DFT results

When Zr5Pb3Te in P63/mcm (r2SCAN structure) is calculated with hybrid DFT (HSE06), the ρλ along the a axis at constant λ is 57.0 ×10⁻¹⁶ Ω m², the (ρ₀λ)_c, constant mean free path is 34.0 ×10⁻¹⁶ Ω m² and the ρλ product (constant mean free path, from the direction-averaged conductivity) is 46.5 ×10⁻¹⁶ Ω m².
When a Pbcn HfO2 (110) slab in vacuum (4 cation layers) (Miller indices referred to a 4.9 × 5.7 × 5.2 Å cell, clean surface) is calculated with one-shot HSE06 on r2SCAN+rVV10 orbitals and geometries (remark: not checked against measurements; the k-mesh can miss a band edge), the energy from the valence band maximum to the vacuum level (average of both surfaces) is 7.54 eV, the average electron affinity (EA) of the top and bottom surfaces is 1.53 eV and the calculated energy band gap (counting any surface states) is 6.02 eV.
When the electron-induced heterolytic cleavage CF3CN → CF3C⁻ + N⁺ in the gas phase (parent molecule: trifluoroacetonitrile) is calculated with r2SCAN-D4//ωB97X-D3(BJ) (remark: not checked against measurements), the thermodynamic energy threshold E_thr at 0 K is 21.11 eV.
We ran rev-vdW-DF2 on r2SCAN+rVV10 geometries on one Rh atom on a free-standing trigonal-prismatic (1H) MoS2 monolayer missing one S atom from its upper face (remark: the same calculation in r2SCAN+rVV10 missed its lab check) and found that its E_sheet + E_free atom − E_sheet+atom at the most stable site is 4.97 eV, its ETS − E_free atom for penetration through the sheet is -0.22 eV, its energy of the lowest-energy site referenced to the adatom on the pristine sheet is -1.68 eV and its energy difference between the penetration transition state and an adatom on the pristine sheet, positive if the transition state is higher is 3.06 eV.
We ran PBE0-D3(BJ)//ωB97X-D3(BJ) on e + Co(OH) → Co+ + OH- + e (ion-pair production, gas phase) (remark: not checked against measurements) and found that its thermodynamic energy threshold E_thr at 0 K is 9.50 eV.
We ran transition-state theory on optB88-vdW//r2SCAN+rVV10 on 2,2,6,6-tetramethyl-3,5-heptanedione (enol) adsorbed on bare Mo(110) slab (1.54 nm² supercell, gas pressure 10 Pa) (remark: not checked against measurements) and found that its log10(equilibrium coverage) of the molecularly adsorbed species at 250 °C, as a fraction of sites and with reactions neglected is 0.0.
We ran PBEsol ΔSCF on r2SCAN+rVV10 geometries on a C atom (bonded to 2 H, O and C; one of 4 alike) of intact adsorbed Hf(OEt)4 on NH2- and NH-covered beta-phase Si3N4(0001) (6.0 and 6.0 per nm², respectively) (surface coverage 0.67 nm⁻²) (remark: not checked against measurements) and found that its core-level C 1s binding-energy shift (relative to C bonded to 2 H, O and C in gaseous Hf(OEt)4) is -1.49 eV.
We ran DFT (r2SCAN) on an In atom (bonded to 5 O and 1 H; to 6 O without the defect; 1.99 Å from the defect) at an O vacancy holding one H (charge -1; as H on metal; the missing O was bonded to 3 In and 1 Ga; nearest metals Ga at 2.0 Å, In at 2.2 Å, In at 2.3 Å, In at 2.7 Å and In at 3.0 Å) in low-density amorphous structure of InGaZnO4 at 5.53 grams per cubic centimetre (remark: not checked against measurements; a learned potential made the glass; metals trap two of the electrons, and in HSE06 such forms are almost never as stable as charge +1; without the cell's charged background, about 0.2 eV higher per unit of positive charge; with the core hole its sign may differ) and found that its In 1s binding energy shift in the initial-state approximation, relative to the In mean in the pristine film is 0.01 eV and its initial-state In 1s core-level shift (CLS) from the same atom's binding energy in the pristine structure is 0.09 eV.
When SiH3F on Ni/Si-terminated NiSi(111) is calculated with detailed balance with unit sticking on r2SCAN+rVV10//rev-vdW-DF2 (remark: the same calculation in rev-vdW-DF2 missed its lab check on binding energies), the log10 k_des (s⁻¹) at 200 °C is 11.8, the log10 k_des (s⁻¹) at 300 °C is 12.2 and the log10 k_des (s⁻¹) at 400 °C is 12.5.
When a C atom (in C4H10Ga; bonded to 2 H, C and Ga; one of 2 alike) of reacted GaEt3 (split into C4H10ClGa (with Cl from the slab, with no bond to the surface) and C2H5 (on Si)) on (2×1)-reconstructed Si(100) surface with each dimer atom capped by one Cl (surface coverage 0.85 nm⁻²) is calculated with r2SCAN+rVV10 (remark: other products may be lower), the bonded C–H distance is 1.09 Å, the r(C-C) is 1.53 Å, the bonded C–Ga distance is 1.96 Å and the Δz above the uppermost heavy atom of the adsorbate-free surface is 2.7 Å.
When ordinary Zn–O bond in the vicinity of the interface of amorphous HfO2 on amorphous In3GaZn2O8 (0.9 Å into the amorphous HfO2 from interface 1, total charge 0, reaction: among the atoms of Zn-O + HF, a step that breaks O-H and Hf-O and forms Zn-O, O-Hf and O-H) is calculated with r2SCAN+rVV10 (remark: one path at one site in one model; a more direct path may be much lower; more than one step, with one saddle converged; not checked against measurements), the ETS relative to neutral site + HF(g) is -0.03 eV.
When the gas-phase dissociation GeMe3(SiH3) → GeMe2(SiH3) + CH3 is calculated with CCSD(T)//ωB97X-D3(BJ) (remark: not checked against measurements), the energy required to break the bond at T = 0 K is 3.32 eV.
When acid hydrolysis of the B–N bond in the SiBN cluster model B(OH)2-NHSiH3 by aqueous H3O⁺ (3 additional explicit water molecules, 1 M etchant, associative mechanism) is calculated with ωB97M-V/C-PCM//B3LYP-D4 (remark: this method missed its lab check; in ωB97M-V/SMD it lies below a neighboring minimum, so is no barrier from that side), the ΔG of TS2 vs. separated reactants (H transfer, 25 °C) is 27.7 kJ mol⁻¹.
We ran r2SCAN-D4//ωB97X-D3(BJ) on GeH2FCl → GeH2F + Cl (gas phase) (remark: not checked against measurements) and found that its energy required to break the bond at T = 0 K is 4.15 eV.
We ran r2SCAN+rVV10 on Ga(NMe2)3 adsorbed on α-cristobalite SiO2(101) with 4.9 single silanols per nm² (coverage 0.61 per nm², intact) (remark: at best metastable, as a reacted form is lower in r2SCAN+rVV10) and found that its length of the shortest adsorbate-to-surface Ga-O bond is 2.08 Å, its shortest hydrogen bond donated by surface O-H groups, H···N distance is 1.53 Å, its largest Δd(Ga-N) on adsorption is 0.083 Å and its largest Δd(C-N) on adsorption is 0.027 Å.
We ran r2SCAN-D4//ωB97X-D3(BJ) on the gas-phase dissociative electron attachment e⁻ + InCl3(OMe2) → InCl2(OMe2) + Cl⁻ (remark: not checked against measurements) and found that its thermodynamic energy threshold E_thr at 0 K is 0.32 eV.
When a Ga atom (bonded to 4 O; to 5 O without the defect; 2.57 Å from the defect) at an O vacancy holding two H (charge +2; as one H on metal and a hydroxyl; the missing O was bonded to 1 In and 2 Ga; nearest metals In at 2.0 Å, Ga at 2.2 Å, Ga at 2.2 Å, Ga at 3.2 Å and In at 3.3 Å) in amorphous indium gallium oxide with an atomic In:Ga ratio of 1:1 is calculated with DFT (r2SCAN) (remark: not checked against measurements; a learned potential made the glass; the structure isn't a minimum in HSE06; without the cell's charged background, about 0.2 eV higher per unit of positive charge; with the core hole its sign may differ), the Ga 1s binding energy shift in the initial-state approximation, relative to the Ga mean in the pristine film is 0.52 eV and the initial-state Ga 1s core-level shift (CLS) from the same atom's binding energy in the pristine structure is 0.50 eV.
We ran ωB97M-V//ωB97X-D3(BJ) on e + RuCl3(OH) → Cl + RuCl2(OH)+ + 2e (dissociative ionization, gas phase) (remark: not checked against measurements) and found that its thermodynamic energy threshold E_thr at 0 K is 11.76 eV.
We ran DFT (r2SCAN) on interstitial O paired with Cu substituting for Al in Al in Fm-3m (cell with 108 lattice sites, defect–defect distance 4.43 Å, 1 bridging host atom, O 4-fold coordinated to Al) and found that its d_min(O-Al) is 1.86 Å.
We ran DFT (r2SCAN) on the [1-210] symmetric tilt grain boundary with boundary plane (30-32) in hcp Re (remark: this method missed its lab check) and found that its grain-boundary energy γGB is 1.307 J m-2 and its V_exc per unit area is 0.15 Å.
When SnNb3S6 in P6_322 (r2SCAN-relaxed structure) is calculated with HSE06 + Boltzmann transport with a constant mean free path (remark: the same calculation in r2SCAN missed its lab check; so anisotropic that a polycrystal's value can lie far from the mean), the ordinary Hall coefficient for B ∥ a and ωcτ ≪ 1 at 295 K (RH < 0 for electrons) is 8.52 ×10⁻¹⁰ m³/C, the low-field ordinary Hall coefficient RH at 295 K for B ∥ c is 15.6 ×10⁻¹⁰ m³/C and the ordinary RH at 295 K (low-field limit, directional average, negative if electron-like) is 10.9 ×10⁻¹⁰ m³/C.
When the reaction InCH3(g) → InCH3* (adsorption of a growth species) on H-covered AlN(000-1) (H on three top atoms in four, 1.00 nm² cell) is calculated with r2SCAN+rVV10, the change in the cell's outward dipole (with the molecule adsorbed, from the slab before adsorption) is -0.61 e Å.
We ran RPBE on rescaled rev-vdW-DF2 geometries on the Sc-terminated ScSi(010) slab with Br substituted at one Sc site 2.6 Å below the surface (axes c < a < b, Br relaxes off the site) (remark: the same calculation in rev-vdW-DF2 missed its lab check on pure metals; run without spin, though it may be magnetic) and found that its reaction energy for substituting Br for Sc, consuming HBr(g) and yielding ½ H2(g) and Sc(s) is 4.11 eV.
We ran RPBE//rev-vdW-DF2 on the surface reaction Al(CH3CH(CH3)O)I(ads) → AlI(ads) + CH3CH(CH3)O(ads) on aluminum-terminated Al3Ti(110) (remark: the saddle has no imaginary mode on a rigid slab) and found that its Ea from the adsorbed reactant is 0.85 eV.
When Cl on the Al sublattice at the Σ7 (321)[-111] symmetric tilt GB of CsCl-ordered RuAl (areal solute density 1/1.00 nm⁻²) is calculated with DFT (r2SCAN) (remark: not checked against measurements; the host has moments that may be an artifact), the ΔW_sep per solute atom (Rice-Wang), solute at the most stable site of either fracture surface, negative for embrittlement is -3.74 eV, the areal change in separation energy caused by the solute, for the most favorable site on either fracture surface is -0.60 J m-2 and the fracture-surface segregation energy, lowest over the sites of both surfaces, relative to substitutional solute in bulk RuAl (negative = attractive) is -4.83 eV.
We ran harmonic transition-state theory on optB88-vdW//rev-vdW-DF2 on the reaction AlH(Cp)* → AlH* + (Cp)* on Al/Ir-terminated IrAl(110) (remark: the same calculation in rev-vdW-DF2 missed its lab check on barriers; only an estimate, as no saddle converged) and found that its log10 of the forward rate constant in s⁻¹ at 200 °C is 6.6, its log10 of the forward rate constant in s⁻¹ at 300 °C is 7.9, its log10 of the forward rate constant in s⁻¹ at 400 °C is 8.7 and its log₁₀(k_−1/s⁻¹), reverse step, per site with θ = 1 for each reacting adsorbate, T = 300 °C is 7.7.
When pseudomorphic platinum on aluminum (110) is calculated with rev-vdW-DF2 (remark: the same calculation in r2SCAN+rVV10 missed its lab check on wetting; the first layer mixes with or tears the substrate; a layer relaxed to another structure in this method; a form with a torn or sheared substrate is lower; includes a change of the substrate itself), the ΔE per atom for adding monolayer 3 from unstrained bulk metal is -0.04 eV.
When the reaction C3H8(g) → CH(CH3)2* + H* (dissociative adsorption) at two neighbouring top atoms (bare Si and bare Si) on 4H-SiC(0001) that is otherwise covered with H (0.98 nm² simulation cell) is calculated with r2SCAN+rVV10, the transition-state interatomic distance of the C–Si bond made in the reaction is 2.23 Å, the transition-state interatomic distance of the H–Si bond made in the reaction is 2.05 Å, the TS bond length of the C–H bond that is cleaved is 1.35 Å and the lower bound on the imaginary frequency of the transition state is 1011 1/cm.
When a NH3 adsorbate on γ-phase TiAl(110) with Al termination is calculated with optB88-vdW//rev-vdW-DF2 (remark: the same calculation in rev-vdW-DF2 missed its lab check on binding energies), the ΔG of adsorption at 200 °C and a pressure of 10 Pa, harmonic adsorbate model is 0.22 eV, the ΔG of adsorption at 300 °C and a pressure of 10 Pa, harmonic adsorbate model is 0.43 eV and the ΔG of adsorption at 400 °C and a pressure of 10 Pa, harmonic adsorbate model is 0.64 eV.
We ran rev-vdW-DF2 on an ordered monolayer of the phosphonic acid C12H11O3P (R-PO(OH)2 → RPO3H* + H*, R = biphenyl-4-yl, H* on a surface anion) on pristine Cu2O(111) (packing density 4.84 molecules/nm², 3 per supercell) (remark: this kind of calculation missed its lab check; a non-stoichiometric surface may be more stable; not every molecule is bonded to the surface; protons moved, so the layer isn't quite the equation's product; includes a rearrangement of the surface) and found that its ML thickness (top atom of uncoated substrate to top atom of film, leaving out H) is 11.1 Å.
We ran ωB97M-V//ωB97X-D3(BJ) on GeH2I2 → GeHI2 + H (gas phase) (remark: not checked against measurements) and found that its energy required to break the bond at T = 0 K is 3.20 eV.
When C15 Al2Sc in Fd-3m is calculated with hybrid DFT (HSE06) (remark: not checked against measurements), the ρ₀λ product (constant mean free path approximation) is 14.0 ×10⁻¹⁶ Ω m².